Computed values

Crystal	Space group	Method	Result
trigonal CoZn2	P-3m1	DFT-r2SCAN	calculated density 8.23 g/cm^3; E_hull (compound itself excluded from the hull) 116 meV per atom; cohesive energy (E_coh) 2.51 eV/atom; total DOS at the Fermi energy 0.52 per eV per atom
Li3LaN2	Pmc21	DFT-r2SCAN	shear elastic modulus 46 GPa; Young's modulus of elasticity 114 GPa